First-principles data

According to transition-state theory on ωB97M-V//r2SCAN+rVV10, the reaction O-Hf(OMe)3* → O-HfH(OMe)2* + H2C=O (β-hydride elimination; following O-H* + Hf(OMe)4 → O-Hf(OMe)3* + MeOH; the grafted Hf is bonded to one O and one OH of the surface) on α-cristobalite SiO2(101) with 4.9 single Si-OH groups per nm² (1.63 nm² simulation cell) (remark: not checked against measurements; the products lie above the transition state; the saddle may be that of another motion) has a log10 of k in 1/s for the activated step at a temperature of 100 °C of -17.6, a log10 of k in 1/s for the activated step at a temperature of 200 °C of -11.2, a log10 of k in 1/s for the activated step at a temperature of 300 °C of -7.0 and a log10 of k in 1/s for the activated step at a temperature of 400 °C of -4.0.
According to transition-state theory on HSE06-D3(BJ)//r2SCAN+rVV10 with a CCSD(T) cluster correction, the reaction H* + H* → H2(g) (recombinative desorption) at the two atoms of the upper terrace's last dimer (Si-H and Si-H) on Si(001)-(2×1)-H surface with SB steps (rebonded) (4.73 nm² simulation cell) (remark: r2SCAN+rVV10 missed its lab check on barriers; a bare dimer is flat rather than buckled in some state) has a log10 of k in 1/s for the activated step at a temperature of 400 °C of -7.1, a log10 of k in 1/s for the activated step at a temperature of 600 °C of -2.3, a log10 of k in 1/s for the activated step at a temperature of 800 °C of 0.7 and a log10 of k in 1/s for the activated step at a temperature of 1000 °C of 2.7.
At the transition-state theory on rev-vdW-DF2//r2SCAN+rVV10 level, the reaction N-H* + CoCp2 → N-Co(C5H5)* + CpH (first ligand exchange) on (0001) surface of β-Si3N4 covered by 6.0 NH2 and 6.0 NH per nm² (1.50 nm² simulation cell) (remark: r2SCAN+rVV10 missed its lab check on barriers; a spin crossing wasn't calculated) shows a log10 k_ads→TS (k in s⁻¹) at 100 °C of -13.1, a log10 k_ads→TS (k in s⁻¹) at 200 °C of -7.7, a log10 k_ads→TS (k in s⁻¹) at 300 °C of -4.2 and a log10 k_ads→TS (k in s⁻¹) at 400 °C of -1.8.
According to transition-state theory on HSE06-D3(BJ)//r2SCAN+rVV10, the reaction Cl* + H* → HCl(g) (recombinative desorption) at neighbouring atoms of two dimers in one row (Si-Cl and Si-H) on otherwise H-covered Si(001)-2×1, with one Sb atom just under the site (2.36 nm² cell) (remark: r2SCAN+rVV10 missed its lab check on barriers; the products lie above the transition state) has a log10 of k in 1/s for the activated step at a temperature of 400 °C of 0.0, a log10 of k in 1/s for the activated step at a temperature of 600 °C of 3.1, a log10 of k in 1/s for the activated step at a temperature of 800 °C of 5.1 and a log10 of k in 1/s for the activated step at a temperature of 1000 °C of 6.4.
According to transition-state theory on rev-vdW-DF2//r2SCAN+rVV10, the reaction P (second layer) + Ge (top layer) → P (top layer) + Ge (second layer) (direct exchange between the top two layers; the two bonded atoms swap places directly, with no adatom or vacancy to help) on clean Ge(001)-2x1 (2.56 nm² simulation cell) (remark: not checked against measurements; its electronic state is in doubt) has a log10 of the rate constant in s⁻¹ from an intermediate at 300 °C of 1.9, a log10 of the rate constant in s⁻¹ from an intermediate at 400 °C of 3.6 and a log10 of the rate constant in s⁻¹ from an intermediate at 500 °C of 4.9.
At the transition-state theory on RPBE//r2SCAN+rVV10 level, the reaction BH2* → BH* + H* (decomposition of an adsorbed fragment; the group's H moves to a surface Ge atom that is two bonds from its site, and its B atom bonds to a surface Sn atom that is bonded to its site) at the two atoms of one dimer (Ge-BH2 and Sn-H) on otherwise clean Ge(001)-(2×1) surface (2.56 nm² simulation cell) (remark: r2SCAN+rVV10 missed its lab check on barriers; the surface rearranged as it relaxed) shows a log10 of k in 1/s for the activated step at a temperature of 300 °C of -1.4, a log10 of k in 1/s for the activated step at a temperature of 400 °C of 0.8 and a log10 of k in 1/s for the activated step at a temperature of 500 °C of 2.5.
At the transition-state theory on HSE06-D3(BJ)//r2SCAN+rVV10 level, the reaction SiH3CH3(g) → SiH2CH3* + H* (dissociative adsorption) at the two atoms of one dimer (bare Ge and bare Ge) on Si(001)-(2×1) with all other surface sites capped by H (2.36 nm² simulation cell) (remark: r2SCAN+rVV10 missed its lab check on barriers) shows a log10 k_ads→TS (k in s⁻¹) at 800 °C of 9.6 and a log10 k_ads→TS (k in s⁻¹) at 1000 °C of 10.0.
At the transition-state theory on RPBE//r2SCAN+rVV10 level, the reaction O-H* + AlCl3 → O-AlCl2* + HCl (first ligand exchange) on germanium (100)-(2×1) surface passivated with one OH and one H per dimer, OH groups in a line on one side of the dimer row (1.28 nm² simulation cell) (remark: r2SCAN+rVV10 missed its lab check on barriers; the products lie above the transition state) shows a log10 k_ads→TS (k in s⁻¹) at 100 °C of 0.1, a log10 k_ads→TS (k in s⁻¹) at 200 °C of 2.7, a log10 k_ads→TS (k in s⁻¹) at 300 °C of 4.4 and a log10 k_ads→TS (k in s⁻¹) at 400 °C of 5.6.
At the transition-state theory on r2SCAN+rVV10 level, the ligand transfer O* + Htfac → O-H* + tfac* (tfac = trifluoroacetylacetonate), which hands tfac to a top Mo atom (originally bonded to 6 O) on clean (010)-oriented α-MoO3 slab (in-plane supercell area: 1.29 nm2) (remark: not checked against measurements; a lower path may exist; the slab may be too thin) shows a log10 k_ads→TS (s⁻¹) at 150 °C, adsorbed state as reactant of -3.7, a log10 k_ads→TS (s⁻¹) at 250 °C, adsorbed state as reactant of -0.7 and a log10 k_ads→TS (s⁻¹) at 350 °C, adsorbed state as reactant of 1.4.
At the transition-state theory on rev-vdW-DF2//r2SCAN+rVV10 level, the reaction SiH2* → SiH* + H* (decomposition of an adsorbed fragment; the group's H moves to a surface Si atom that is two bonds from its site) bridging the two atoms of one dimer (Si and Si) on otherwise clean Si(001)-2×1 with one C atom in the nearest top site of the same kind that isn't bonded to the site (2.36 nm² simulation cell) (remark: r2SCAN+rVV10 missed its lab check on barriers; the path was followed in a higher electronic state) shows a log10 of k in 1/s for the activated step at a temperature of 400 °C of 5.7, a log10 of k in 1/s for the activated step at a temperature of 600 °C of 7.3, a log10 of k in 1/s for the activated step at a temperature of 800 °C of 8.4 and a log10 of k in 1/s for the activated step at a temperature of 1000 °C of 9.1.
At the transition-state theory on rev-vdW-DF2//r2SCAN+rVV10 level, the etch step *AlCl + *Cl → AlCl2(g) (the Al is an adatom, and takes Cl from the terrace) on NiAl(110) with 4.3 Cl per nm² on its terrace (0.92 nm² cell) (remark: not checked against measurements; a higher saddle may lie on the way; the products lie above the transition state) shows a log10 of the rate constant of the barrier-crossing step at 25 °C, with k in s⁻¹ of 11.8, a log10 of the rate constant of the barrier-crossing step at 250 °C, with k in s⁻¹ of 12.1 and a log10 of the rate constant of the barrier-crossing step at 600 °C, with k in s⁻¹ of 12.3.
At the transition-state theory on HSE06-D3(BJ)//r2SCAN+rVV10 level, the ligand transfer F* + Hacac → acac* + HF, which hands acac to a top Al atom (originally bonded to 6 F) on six-coordinate site of α-AlF3(01-12) (in-plane supercell area: 1.92 nm2) (remark: r2SCAN+rVV10 missed its lab check on barriers; a lower path may exist; the barrier may be largely the molecule's release from another site) shows a log10 k_ads→TS (s⁻¹) at 150 °C, adsorbed state as reactant of -12.5, a log10 k_ads→TS (s⁻¹) at 250 °C, adsorbed state as reactant of -7.7 and a log10 k_ads→TS (s⁻¹) at 350 °C, adsorbed state as reactant of -4.4.
At the transition-state theory on rev-vdW-DF2//r2SCAN+rVV10 level, the etch step *IrO + *O → IrO2(g) (the Ir is an adatom, and takes O from the terrace) on Ir(111) with 3.9 O/nm² on the terrace (in-plane supercell area: 1.02 nm2) (remark: not checked against measurements; a higher saddle may lie on the way; the products lie above the transition state) shows a log10 of the rate constant of the barrier-crossing step at 25 °C, with k in s⁻¹ of 0.8, a log10 of the rate constant of the barrier-crossing step at 250 °C, with k in s⁻¹ of 6.1 and a log10 of the rate constant of the barrier-crossing step at 600 °C, with k in s⁻¹ of 8.9.
At the transition-state theory on rev-vdW-DF2//r2SCAN+rVV10 level, the reaction Cl* + SiMe3* → SiMe3Cl (ligand's removal by a reducing agent's fragment; following SiMe3Cl → SiMe3* + Cl*; the grafted Si is bonded to three W of the surface) on W(110) clean surface (1.13 nm² simulation cell) (remark: not checked against measurements; a higher saddle may lie on the way; the products lie above the transition state) shows a log10 of k in 1/s for the activated step at a temperature of 100 °C of -13.2, a log10 of k in 1/s for the activated step at a temperature of 200 °C of -7.3, a log10 of k in 1/s for the activated step at a temperature of 300 °C of -3.6 and a log10 of k in 1/s for the activated step at a temperature of 400 °C of -0.9.
According to transition-state theory on rev-vdW-DF2//r2SCAN+rVV10, the etch step *MoO2Cl + *Cl → MoO2Cl2(g) (the Mo is an adatom, and takes Cl from the terrace) on Mo(110) with 0.9 Cl/nm² on the terrace (in-plane supercell area: 1.12 nm2) (remark: not checked against measurements; a higher saddle may lie on the way; the products lie above the transition state) has a log10 of the rate constant of the barrier-crossing step at 25 °C, with k in s⁻¹ of 1.8, a log10 of the rate constant of the barrier-crossing step at 250 °C, with k in s⁻¹ of 6.6 and a log10 of the rate constant of the barrier-crossing step at 600 °C, with k in s⁻¹ of 9.1.
At the transition-state theory on r2SCAN+rVV10 level, the reaction H* + H* → H2(g) (recombinative desorption) at the two atoms of one dimer (Ga-H and As-H) on otherwise clean GaAs(001)-c(4×4)α (the dimer is the middle one of its block, 1.28 nm² cell) (remark: this method missed its lab check on barriers; the surface rearranged as it relaxed) shows a log10 of k in 1/s for the activated step at a temperature of 400 °C of 3.8, a log10 of k in 1/s for the activated step at a temperature of 550 °C of 5.5 and a log10 of k in 1/s for the activated step at a temperature of 700 °C of 6.7.
At the transition-state theory on r2SCAN+rVV10 level, the reaction Sn (second layer) + Si (top layer) → Sn (top layer) + Si (second layer) (direct exchange between the top two layers; the two bonded atoms swap places directly, with no adatom or vacancy to help) on H-covered Si(001)-2×1, strained by −3.0% in its plane (2.22 nm² cell) (remark: not checked against measurements) shows a log10 of k in 1/s for the activated step at a temperature of 400 °C of -4.2, a log10 of k in 1/s for the activated step at a temperature of 600 °C of -0.1, a log10 of k in 1/s for the activated step at a temperature of 800 °C of 2.6 and a log10 of k in 1/s for the activated step at a temperature of 1000 °C of 4.4.
At the transition-state theory on RPBE//r2SCAN+rVV10 level, the reaction AsH3(g) → AsH2* + H* (dissociative adsorption) at the two atoms of one dimer (bare Si and bare Si) on clean Si(001)-(2×1) with one P substituted at the closest like top-layer site that is not bonded to the reaction site (2.36 nm² simulation cell) (remark: r2SCAN+rVV10 missed its lab check on barriers; the adsorbed state is at another site) shows a log10 k_ads→TS (k in s⁻¹) at 400 °C of 8.7, a log10 k_ads→TS (k in s⁻¹) at 600 °C of 9.6, a log10 k_ads→TS (k in s⁻¹) at 800 °C of 10.2 and a log10 k_ads→TS (k in s⁻¹) at 1000 °C of 10.6.
According to transition-state theory on r2SCAN+rVV10, the ligand transfer Cl* + H(Me2amd) → Me2amd* + HCl (Me2amd = N,N'-dimethylacetamidinate), which hands Me2amd to a top Cu atom (originally bonded to 3 Cl) on (110) CuCl (in-plane supercell area: 1.60 nm2) (remark: this method missed its lab check on barriers; a higher saddle may lie on the way; the products lie above the transition state; the whole slab distorted, so it may not be the real surface) has a log10 k_ads→TS (s⁻¹) at 150 °C, adsorbed state as reactant of -3.8, a log10 k_ads→TS (s⁻¹) at 250 °C, adsorbed state as reactant of -0.8 and a log10 k_ads→TS (s⁻¹) at 350 °C, adsorbed state as reactant of 1.3.
According to transition-state theory on HSE06-D3(BJ)//r2SCAN+rVV10, the etch step HF(g) → F (on 1 Hf) + H (on 1 O) (HF splitting its H-F bond, starting over Hf and O) on amorphous HfO2 (6.7 OH/nm²) (in-plane supercell area: 1.19 nm2) (remark: not checked against measurements; one patch of a glass that a learned potential made) has a log10 k_ads→TS (s⁻¹) at 25 °C, adsorbed state as reactant of 8.4, a log10 k_ads→TS (s⁻¹) at 250 °C, adsorbed state as reactant of 10.1 and a log10 k_ads→TS (s⁻¹) at 600 °C, adsorbed state as reactant of 10.9.
According to transition-state theory on HSE06-D3(BJ)//r2SCAN+rVV10, the reaction Zn (adatom) + Ga (top layer) → Zn (top layer) + Ga (adatom) (an adatom's exchange into the top layer) on clean GaP(110) (1.25 nm² cell) (remark: not checked against measurements) has a log10 of k in 1/s for the activated step at a temperature of 400 °C of 2.5, a log10 of k in 1/s for the activated step at a temperature of 550 °C of 4.4 and a log10 of k in 1/s for the activated step at a temperature of 700 °C of 5.7.
At the transition-state theory on rev-vdW-DF2//r2SCAN+rVV10 level, the reaction Si2H6(g) → SiH3* + SiH3* (dissociative adsorption) at the two atoms of one dimer (bare Ge and bare Ge) on otherwise hydrogen-covered Si0.75Ge0.25(001)-(2×1) surface, epitaxially strained to the Si lattice parameter (−1.0%) (2.36 nm² simulation cell) (remark: r2SCAN+rVV10 missed its lab check on barriers; one random arrangement of the alloy) shows a log10 k_ads→TS (k in s⁻¹) at 800 °C of 9.8 and a log10 k_ads→TS (k in s⁻¹) at 1000 °C of 10.1.
According to transition-state theory on rev-vdW-DF2//r2SCAN+rVV10, the reaction Ga (adatom) + Al (top layer) → Ga (top layer) + Al (adatom) (an adatom's exchange into the top layer) on clean (110) face of AlAs (1.36 nm² simulation cell) (remark: not checked against measurements) has a log10 of k in 1/s for the activated step at a temperature of 400 °C of 2.6, a log10 of k in 1/s for the activated step at a temperature of 550 °C of 4.4 and a log10 of k in 1/s for the activated step at a temperature of 700 °C of 5.7.
According to transition-state theory on rev-vdW-DF2//r2SCAN+rVV10, the reaction SiH3* + H* → SiH4(g) (recombinative desorption) at an adatom and the nearest rest atom (N-SiH3 and Ga-H) on GaN(0001)-2x2 (N adatoms, otherwise H-covered) (1.05 nm² simulation cell) (remark: r2SCAN+rVV10 missed its lab check on barriers; the products lie above the transition state) has a log10 of k in 1/s for the activated step at a temperature of 700 °C of -1.8, a log10 of k in 1/s for the activated step at a temperature of 900 °C of 0.7 and a log10 of k in 1/s for the activated step at a temperature of 1100 °C of 2.5.
At the transition-state theory on rev-vdW-DF2//r2SCAN+rVV10 level, the reaction O-H* + O-Sn(NMe2)3* → (O)2Sn(NMe2)2* + HNMe2 (later ligand exchange; following O-H* + Sn(NMe2)4 → O-Sn(NMe2)3* + HNMe2; the grafted Sn is bonded to one O and one OH of the surface) on β-Ga2O3(010), hydroxylated, terminal OH 5.8 nm⁻², bridging OH 5.8 nm⁻² (1.37 nm² simulation cell) (remark: r2SCAN+rVV10 missed its lab check on barriers; a higher saddle may lie on the way; the products lie above the transition state) shows a common logarithm of the rate constant in s⁻¹ for going from the path's initial state over the barrier at 100 °C of 10.6, a common logarithm of the rate constant in s⁻¹ for going from the path's initial state over the barrier at 200 °C of 11.0, a common logarithm of the rate constant in s⁻¹ for going from the path's initial state over the barrier at 300 °C of 11.3 and a common logarithm of the rate constant in s⁻¹ for going from the path's initial state over the barrier at 400 °C of 11.4.
According to transition-state theory on ωB97M-V//r2SCAN+rVV10, the reaction O-AlMe(OiPr)* + H2O → O-Al(OH)(OiPr)* + CH4 (co-reactant's ligand exchange; following O-H* + AlMe2(OiPr) → O-AlMe(OiPr)* + CH4; the grafted Al is bonded to two O of the surface) on amorphous InGaZnO4 with 6.9 OH per nm² (1.16 nm² cell) (remark: r2SCAN+rVV10 missed its lab check on barriers; one patch of a glass that a learned potential made) has a log10 k_ads→TS (k in s⁻¹) at 400 °C of 2.5.
According to transition-state theory on rev-vdW-DF2//r2SCAN+rVV10, the etch step *Pt + *O → PtO(g) (the Pt is an adatom, and takes O from the terrace) on Pt(111) with 0.9 O/nm² on the terrace (in-plane supercell area: 1.07 nm2) (remark: not checked against measurements; its electronic state is in doubt; the products lie above the transition state) has a log10 of the rate constant of the barrier-crossing step at 25 °C, with k in s⁻¹ of 4.8, a log10 of the rate constant of the barrier-crossing step at 250 °C, with k in s⁻¹ of 8.4 and a log10 of the rate constant of the barrier-crossing step at 600 °C, with k in s⁻¹ of 10.3.